Within PET-OMat-S (machine-learned potential), rhombohedral HfZr3Ir2Ga6 (space group R3m) is found to have a Hill shear modulus of 69.70 GPa, a polycrystalline Young's modulus (Hill) of 179.3 GPa, a maximum phonon frequency at Γ (simulation cell) of 293.3 cm-1, an enthalpy of mixing ΔH_mix from the R-3m end members Hf2IrGa3 and Zr2IrGa3 of 0.520 meV/atom, a ν_VRH of 0.286 and a polycrystalline longitudinal elastic wave velocity v_l of 4.779 km s⁻¹.
monoclinic AgBi2O3F (space group P2_1/m) was studied in SevenNet-l3i5+D3(BJ) (machine-learned potential), where its Hill shear modulus equals 22.04 GPa, its polycrystalline Young's modulus (Hill) equals 58.48 GPa, its ν_VRH equals 0.327, its polycrystalline longitudinal elastic wave velocity v_l equals 3.157 km s⁻¹, its polycrystalline shear wave velocity equals 1.601 km s⁻¹ and its Debye temperature from elastic constants equals 210.5 K.
tetragonal Fe6CoNi3 (space group P4mm) was studied in EAM (force field), where its Hill shear modulus equals 45.09 GPa, its polycrystalline Young's modulus (Hill) equals 121.6 GPa, its C11 equals 240.8 GPa, its C12 equals 36.32 GPa, its C13 equals 123.5 GPa and its C33 equals 152.3 GPa.
Within PBEsol, hexagonal NaLiTe (space group P-62m) is found to have a Hill shear modulus of 17.63 GPa, a polycrystalline Young's modulus (Hill) of 43.19 GPa, a C11 of 47.64 GPa and a C12 of 13.53 GPa.
orthorhombic LaZnGe2 (space group Cmcm) was studied in SevenNet-l3i5 (machine-learned potential), where its Hill shear modulus equals 15.40 GPa, its polycrystalline Young's modulus (Hill) equals 43.18 GPa, its ν_VRH equals 0.402, its polycrystalline longitudinal elastic wave velocity v_l equals 3.736 km s⁻¹, its polycrystalline shear wave velocity equals 1.515 km s⁻¹ and its Debye temperature from elastic constants equals 183.3 K.
Within PET-MAD-S 1.6 (machine-learned potential), rhombohedral CsK3Ac4Cl16 (space group R-3m) is found to have a Hill shear modulus of 10.54 GPa, a polycrystalline Young's modulus (Hill) of 27.95 GPa, a maximum phonon frequency at Γ (simulation cell) of 228.0 cm-1, an enthalpy of mixing ΔH_mix from the Fd-3m end members KAcCl4 and CsAcCl4 of 0.053 meV/atom, a ν_VRH of 0.326 and a polycrystalline longitudinal elastic wave velocity v_l of 3.303 km s⁻¹.
tetragonal Y3Co2Ni (space group P4/mmm) was studied in PET-OMat-S (machine-learned potential), where its Hill shear modulus equals 37.56 GPa, its polycrystalline Young's modulus (Hill) equals 98.28 GPa, its C11 equals 146.2 GPa, its C12 equals 51.30 GPa, its C13 equals 55.89 GPa and its C33 equals 150.9 GPa.
cubic MnRuCoSn (space group F-43m) was studied in MACE-MPA-0 (machine-learned potential), where its Hill shear modulus equals 72.50 GPa, its polycrystalline Young's modulus (Hill) equals 191.6 GPa, its C11 equals 234.2 GPa, its C12 equals 151.3 GPa, its C44 equals 105.4 GPa and its ν_VRH equals 0.322.
monoclinic Cs2KHSe2O8 (space group C2/m) was studied in MACE-MPA-0 (machine-learned potential), where its Hill shear modulus equals 7.92 GPa, its polycrystalline Young's modulus (Hill) equals 20.56 GPa, its maximum phonon frequency at Γ (simulation cell) equals 1547 cm-1, its ν_VRH equals 0.298, its polycrystalline longitudinal elastic wave velocity v_l equals 2.765 km s⁻¹ and its polycrystalline shear wave velocity equals 1.484 km s⁻¹.
monoclinic Rb2CaZn2SeS3 (space group Cm) was studied in r2SCAN, where its Hill shear modulus equals 19.20 GPa, its polycrystalline Young's modulus (Hill) equals 47.98 GPa, its enthalpy of mixing ΔH_mix from the C2/m end members Rb2CaZn2Se4 and Rb2CaZn2S4 equals -1.024 meV/atom, its ν_VRH equals 0.249, its polycrystalline longitudinal elastic wave velocity v_l equals 3.949 km s⁻¹ and its polycrystalline shear wave velocity equals 2.281 km s⁻¹.
Within EAM (force field), orthorhombic FeAgPd5Cu2 (space group Fmm2) is found to have a Hill shear modulus of 45.74 GPa, a polycrystalline Young's modulus (Hill) of 125.4 GPa, a maximum phonon frequency at Γ (simulation cell) of 214.7 cm-1, an enthalpy of mixing ΔH_mix from the Fmmm end members FePd6Cu2 and FeAg6Cu2 of 21.83 meV/atom, a ν_VRH of 0.371 and a polycrystalline longitudinal elastic wave velocity v_l of 4.553 km s⁻¹.
Within PET-MAD-S 1.6 (machine-learned potential), monoclinic TaNb5B8 (space group C2) is found to have a Hill shear modulus of 188.9 GPa, a polycrystalline Young's modulus (Hill) of 442.8 GPa, a maximum phonon frequency at Γ (simulation cell) of 737.9 cm-1, an enthalpy of mixing ΔH_mix from the Immm end members Ta3B4 and Nb3B4 of -2.640 meV/atom, a ν_VRH of 0.172 and a polycrystalline longitudinal elastic wave velocity v_l of 7.590 km s⁻¹.